Computed values

r2SCAN predicts that the (100) surface plane of InO8P2Sc (I-4m2) (outermost layer 2 O, subsurface ScInP2O4, from the bulk band edges) has an electron affinity of 3.54 eV.
r2SCAN gives the (010) surface plane of AgCaGe2O6 (C2/c) (outermost layer 2 O, subsurface Ag, from the bulk band edges) an electron affinity of 5.87 eV.
HSE06 gives the (01-12) surface plane of O6PtSr4 (R-3c) (outermost layer a half layer of Sr, subsurface O, from the bulk band edges) an electron affinity of -1.45 eV.
HSE06 gives the (100) surface plane of PRhS (Pca21) (outermost layer PS, subsurface Rh, from the bulk band edges) an electron affinity of 4.05 eV.
HSE06 predicts that the (210) surface of tetragonal perovskite TiSnO3 (P4mm) (ending in half a plane of SnO over TiO2, from the bulk band edges) has an electron affinity of 3.57 eV.
HSE06 predicts that the (211) surface of Mg4P6N12Se (I-43m) (ending in half a plane of N over 2 P, from the bulk band edges) has an electron affinity of 1.61 eV.
HSE06 predicts that the (110) surface of NiCoCr4S8 (F-43m) (ending in 2 S over 2 Cr, from the bulk band edges) has an electron affinity of 4.97 eV.
r2SCAN predicts that the (10-14) surface of LiZr2(AsO4)3 (R-3c) (ending in O over ZrO, from the bulk band edges) has an electron affinity of 2.57 eV.
r2SCAN+rVV10 gives the (01-120) surface plane of Cd4Te5Zn (R3m) (outermost layer Cd4Te5Zn, subsurface Cd4Te5Zn, from the bulk band edges) an electron affinity of 4.25 eV.
HSE06 gives the (001) surface plane of B2CeClO4 (P-1) (outermost layer Cl, subsurface Ce, from the bulk band edges) an electron affinity of 3.04 eV.
HSE06 gives the (0001) surface plane of calcite calcium carbonate (R-3c) (outermost layer a half layer of Ca, subsurface CO3, from the bulk band edges) an electron affinity of -0.38 eV.
HSE06 predicts that the (0001) surface plane of GeInTe3 (P-31m) (outermost layer 3 Te, subsurface Ge, from the bulk band edges) has an electron affinity of 4.55 eV.
HSE06 predicts that the (110) surface plane of AsCdPSi (I212121) (outermost layer As, subsurface CdSi, from the bulk band edges) has an electron affinity of 3.70 eV.
r2SCAN+U predicts that the (001) surface plane of FeO6Sr2Ta (P21/c) (outermost layer Sr2O2, subsurface 2 O, from the bulk band edges) has an electron affinity of 1.32 eV.
r2SCAN+rVV10 gives the (110) surface of Ag3InAl2Se6 (I-4) (ending in Se over Ag3Al3Se4, from the bulk band edges) an electron affinity of 4.68 eV.
r2SCAN gives the (241) surface plane of Mg3O4Zn (Cmmm) (outermost layer Mg3O4Zn, subsurface Mg3O4Zn, from the bulk band edges) an electron affinity of 1.43 eV.